Simulation summary

Calculations on rhombohedral BaCd$_{2}$Ge$_{2}$Li$_{2}$ (space group R$\bar{3}$m, rhombohedral) with LDA yield a N(E) within ~0.2 eV of E$_{F}$ of 0.256 states/eV per atom.